Computed values

A C-on-B substitution in cubic boron nitride (net charge +1 e) was studied in r²SCAN (remark: such values missed their lab check, which had only other elements), where its B 1s ΔBE (initial state, defective minus perfect crystal, 11-atom average at 2.6 Å from the defect center) equals 0.80 eV.
Within r²SCAN, Si on As's site in cubic BAs (F-43m) (charge -1) (remark: such values missed their lab check, which had only other elements) is found to have a B 1s ΔBE (initial state, defective minus perfect crystal, 4-atom average at 2.0 Å from the defect center) of -1.18 eV.